| crystal | symmetry | case | functional | diffusion barrier of sodium vacancies along the easiest route, computed with a machine-learning force field (MLFF) [eV] |
|---|---|---|---|---|
| orthorhombic NaCrTiO4 | Pmmn, No. 59 | ion: Na, by: vacancy, directions: 1 | a learned potential (on structures that it relaxed and DFT didn't) | 0.11 |